Simulation summary

With r²SCAN, we obtain for LaCd3Al2 (space group P6/mmm, no. 191) a resistivity times mean free path, ρλ (along c) of 14.36 10⁻¹⁶ Ω m².
Calculations on YAu3B2 (space group P6/mmm, no. 191) (at the lattice parameters of YIr3B2) with r²SCAN yield a resistivity times mean free path, ρλ (along c) of 7.219 10⁻¹⁶ Ω m².